formula; space group; case; method; E_m(V_Na) [eV]
Na1 O6 Os1 U1; P2₁; ion: Na, by: vacancy, directions: 1; r2SCAN (on a learned potential's structures, which DFT didn't relax again where its forces were small, with any size correction from that potential's own relaxations); 1.89
β-NaVO₃; -; ion: Na, by: vacancy, directions: 1; r2SCAN (on a learned potential's structures, which DFT didn't relax again where its forces were small, with any size correction from that potential's own relaxations); 0.52